DFT results

- LiNbO3-type TiMgO3 (R3c), under uniaxial strain of -0.5% in the [0001] direction: HSE06 hybrid DFT calculated band gap Eg 5.04 eV; vs observed: unstrained TiMgO3 (R-3): band gap = 3.7 eV (298 K)
- KLiS (P-6m2): optPBE-vdW incompressibility 28 GPa
- HfTiO4 (hafnium titanium oxide) (I41/amd): DFT (PBEsol) calculated minimum direct band gap 3.574 eV
- WTaSe2Te2 (P3m1): r2SCAN+rVV10 (remark: without LO-TO splitting) highest Γ-point phonon frequency 273 cm-1
- BeZnSnSiAs4 (I-4): DFT (PBEsol) elastic stiffness constant C33 111.4 GPa, elastic stiffness constant C44 53.26 GPa, maximum zone-centre phonon frequency ω_max of the modelled cell 489.3 cm-1, E_mix (ref. Be2SnSiAs4 and Zn2SnSiAs4, both I-4) 18.51 meV atom⁻¹, νH 0.251, longitudinal acoustic velocity (polycrystalline average) 5.032 km/s
- TaP (tantalum phosphide) (I41md), under uniaxial strain of -1.6% in the [110] direction: WC elastic strain energy 5.302 meV atom⁻¹, tension-positive uniaxial stress -6.843 GPa
- RbCdP (rubidium cadmium phosphide) (P4/nmm), cell parameters taken from RbZnP: rSCAN calculated minimum direct band gap 1.127 eV
- CsPbIrH6 (cesium lead iridium hydride) (P3m1): DFT-LDA VRH shear modulus G 13.06 GPa, Young's modulus (Voigt–Reuss–Hill average) 33.34 GPa, elastic stiffness constant C11 55.15 GPa, elastic stiffness constant C12 21.33 GPa, elastic stiffness constant C13 12.15 GPa